HSE06 run on ordered CuAlSe1.5S0.5 (#5) finished: ΔHf = -0.85 eV per atom